Computed values

CaRhIrP2 (P3221) was studied in r²SCAN shifted to the HSE06 gap, where its n(E ⊥ c) at 589 nm equals 4.33 and its index of refraction for c-polarized light (589 nm) equals 3.14.
TcAg3Cl7 (Cm, #8) was studied in r²SCAN+rVV10 shifted to the HSE06 gap, where its principal refractive index at 589 nm (15° from a) equals 2.47, its refractive index (589 nm, 29° from c) equals 2.59 and its refractive index at 589 nm for light polarized along b equals 2.75.
Th2NaP3 (Immm, #71) was studied in r²SCAN+rVV10 shifted to the HSE06 gap, where its refractive index n along [100] at λ = 589 nm equals 3.54, its refractive index at 589 nm for light polarized along b equals 4.15 and its index of refraction for c-polarized light (589 nm) equals 3.74.
C12H20CoN6O8S2 (C2/m, #12) was studied in r²SCAN+rVV10 shifted to the HSE06 gap, where its refractive index at 589 nm for light polarized along b equals 1.52, its index of refraction at 589 nm almost perpendicular to the ab-plane equals 1.71 and its principal refractive index at 589 nm (10° from a) equals 2.17.
TaMgCaN3 (P2_1/m, #11) was studied in r²SCAN shifted to the HSE06 gap, where its principal refractive index at 589 nm (32° from a) equals 2.76, its refractive index (589 nm, 33° from c) equals 2.80 and its refractive index at 589 nm for light polarized along b equals 3.19.
Within r²SCAN+rVV10 shifted to the HSE06 gap, Zn2Cd2Te3Se (C2, #5) is found to have a principal refractive index at 589 nm (13° from a) of 2.97, a refractive index at 589 nm for light polarized along b of 3.00 and a refractive index (589 nm, 14° from c) of 3.00.
Within r²SCAN shifted to the HSE06 gap, IrNd2NaO6 (P2_1/c, #14) is found to have a refractive index (589 nm, 12° from c) of 2.15, a principal refractive index at 589 nm (21° from a) of 2.24 and a refractive index at 589 nm for light polarized along b of 2.80.
Within r²SCAN+U shifted to the HSE06 gap, Rh2FeBa4O9 (P321, #150) is found to have a n(E ⊥ c) at 589 nm of 2.20 and an index of refraction for c-polarized light (589 nm) of 3.07.
Within r²SCAN shifted to the HSE06 gap, WYN3 (C2/c, #15) is found to have a principal refractive index at 589 nm (23° from a) of 2.63, a refractive index at 589 nm for light polarized along b of 2.66 and a refractive index (589 nm, 45° from c) of 2.75.
Within r²SCAN shifted to the HSE06 gap, CoNi2Rb2S4 (Fmmm, #69) is found to have a refractive index n along [100] at λ = 589 nm of 2.72, a refractive index at 589 nm for light polarized along b of 2.71 and an index of refraction for c-polarized light (589 nm) of 2.39.
ordered Sc0.25Ga0.75N (Cm, #8) was studied in r²SCAN shifted to the HSE06 gap, where its refractive index (589 nm, 30° from c) equals 2.37, its refractive index at 589 nm for light polarized along b equals 2.39 and its principal refractive index at 589 nm (58° from a) equals 2.40.
Within r²SCAN+rVV10 shifted to the HSE06 gap, LiCl5 (Cm) is found to have a refractive index at 589 nm for light polarized along b of 1.58, a refractive index at 589 nm nearly normal to the bc plane of 1.75 and a refractive index (589 nm, 5° from c) of 2.45.
Within r²SCAN+rVV10 shifted to the HSE06 gap, YTmTl2Se4 (P2/m, #10) is found to have a refractive index at 589 nm for light polarized along b of 2.90, a refractive index n along [100] at λ = 589 nm of 2.91 and a n(589 nm, E ⊥ ab) of 3.05.
Within r²SCAN shifted to the HSE06 gap, Fr2OsBrClF4 (Fmm2) is found to have a refractive index n along [100] at λ = 589 nm of 1.70, a refractive index at 589 nm for light polarized along b of 1.68 and an index of refraction for c-polarized light (589 nm) of 1.86.
AcCuTeO6 (P312) was studied in r²SCAN shifted to the HSE06 gap, where its n(E ⊥ c) at 589 nm equals 2.24 and its index of refraction for c-polarized light (589 nm) equals 2.06.
Within r²SCAN+rVV10 shifted to the HSE06 gap, C12H12N2O2S2Zn (Fdd2, #43) is found to have a refractive index n along [100] at λ = 589 nm of 1.85, a refractive index at 589 nm for light polarized along b of 2.27 and an index of refraction for c-polarized light (589 nm) of 1.99.
Within r²SCAN+rVV10 shifted to the HSE06 gap, C4H6CdO2S4 (C2/c) is found to have a refractive index at 589 nm for light polarized along b of 1.99, a refractive index at 589 nm nearly normal to the bc plane of 2.03 and a refractive index (589 nm, 9° from c) of 2.21.
Within r²SCAN+rVV10 shifted to the HSE06 gap, C8H16N6NiO4 (P2_1/c, #14) is found to have a principal refractive index at 589 nm (57° from a) of 1.59, a refractive index at 589 nm for light polarized along b of 1.70 and a refractive index (589 nm, 17° from c) of 1.72.
Within r²SCAN+rVV10 shifted to the HSE06 gap, OsCs2BrCl5 (I4mm, #107) is found to have a n(E ⊥ c) at 589 nm of 1.99 and an index of refraction for c-polarized light (589 nm) of 1.98.
Within r²SCAN+rVV10 shifted to the HSE06 gap, IrKRb2Cl6 (P-3m1, #164) is found to have a n(E ⊥ c) at 589 nm of 1.71 and an index of refraction for c-polarized light (589 nm) of 1.72.
HfIn2F6 (P-3m1, #164) was studied in r²SCAN shifted to the HSE06 gap, where its n(E ⊥ c) at 589 nm equals 2.28 and its index of refraction for c-polarized light (589 nm) equals 1.67.
Within r²SCAN+rVV10 shifted to the HSE06 gap, EuCl3·6H2O (P2/c) is found to have a refractive index at 589 nm nearly normal to the bc plane of 1.59, a refractive index (589 nm, 5° from c) of 1.62 and a refractive index at 589 nm for light polarized along b of 1.63. In the lab, EuCl3·6H2O (P2/c) shows a refractive index of 1.5702 (monoclinic, single crystal, at 589.3 nm, least principal value, immersion).
huntite-type YSc3B4O12 was studied in r²SCAN shifted to the HSE06 gap, where its n(E ⊥ c) at 589 nm equals 1.82 and its index of refraction for c-polarized light (589 nm) equals 1.77.
AgCaP3O9 (P-1, #2) was studied in r²SCAN shifted to the HSE06 gap, where its principal refractive index at 589 nm (36° from a) equals 1.64, its refractive index (589 nm, 44° from c) equals 1.66 and its index of refraction at 41° to the b-axis for a wavelength of 589 nm equals 1.67.